First-principles data

Task: estimate the DD-PBE0 on HSE06 geometries result for iron at an interstitial site paired with hydrogen at an interstitial site in diamond cubic silicon (charge +1, spin 1, about Cs symmetry, nucleus: Si with 1 H at 1.72 Å, 1 Fe at 2.30 Å and 4 Si at 2.35 to 2.55 Å, 2.3 Å from the atom with the most spin) (remark: the isotropic part lacks core polarization).
Answer: isotropic hyperfine interaction with the ²⁹Si nucleus 20.7 MHz and A_dip(²⁹Si) (A∥ = A_iso + 2A_dip) -2.42 MHz